Simulation summary

Q: What does DFT (PBEsol) give for diffusion of the Ti_Nb-V_Nb complex in body-centered cubic columbium (path: the lowest for long-range travel) (remark: an unconfirmed saddle)?
A: The migration energy ΔEm is 0.49 eV.

Q: What does LAK ΔSCF on r²SCAN geometries give for an O atom (neighbours Zn at 1.99 Å (which has 3 O), In at 2.13 Å (5 O), In at 2.25 Å (6 O), In at 2.41 Å (5 O); 2.51 Å from the defect) at an O vacancy (charge 0; the missing O was bonded to 2 In and 2 Zn; nearest metals Zn at 1.6 Å, Zn at 1.7 Å, In at 2.0 Å, In at 2.3 Å and Ga at 3.3 Å) in amorphous mixed oxide of indium, gallium and zinc in the atomic proportions 5:1:3 (remark: not checked against measurements; a learned potential made the glass; the structure isn't a minimum in HSE06)?
A: The O 1s XPS binding energy shift vs. the mean over O atoms in the defect-free film is -0.58 eV.